First-principles data

An Ar interstitial defect in ordered Mg0.5Zn0.5O in #26 (chemically ordered alloy) was studied in DD-RSH-CAM (remark: the guest may have taken a host atom's site), where its minimum Ar–Mg interatomic distance in charge state +2 equals 2.56 angstrom.